formula; space group; theory; lowest optical phonon frequency at Γ (imaginary shown as negative) [cm⁻¹]
LiCo2GaS4; I-42m, No. 121; PBEsol; 116.4
Sc2SiSe; R-3m; HSE06; 160.8